In2HfF6 (P-3m1), (0001) surface, against: water; band alignment in G0W0 (on r²SCAN's bands); E_CBM − E(H⁺/H₂) at pH 7 (G0W0, vacuum energy scale) 1.36 eV; G0W0 driving force for oxygen evolution at pH 7 0.22 eV; G0W0 min(HER margin, OER margin) at pH = 7 0.22 eV
MgZn₂O₃ (Imm2), (010) facet, against: water; band alignment in G0W0 (on r²SCAN's bands); E_CBM − E(H⁺/H₂) at pH 7 (G0W0, vacuum energy scale) 0.02 eV; G0W0 driving force for oxygen evolution at pH 7 2.58 eV; G0W0 min(HER margin, OER margin) at pH = 7 0.02 eV
La₃InO₆ (Cmc2₁), (110) facet; band alignment in G0W0 (on r²SCAN's bands); E_CBM − E(H⁺/H₂) at pH 7 (G0W0, vacuum energy scale) 2.44 eV; G0W0 driving force for oxygen evolution at pH 7 1.02 eV; limiting driving force for water splitting at pH 7 on the most stable surface (G0W0) 1.02 eV
Ba₄In₆O₁₃ (Iba2), (010) facet, against: water; band alignment in G0W0 (on r²SCAN's bands); E_CBM − E(H⁺/H₂) at pH 7 (G0W0, vacuum energy scale) -0.27 eV; G0W0 driving force for oxygen evolution at pH 7 1.18 eV; G0W0 min(HER margin, OER margin) at pH = 7 -0.27 eV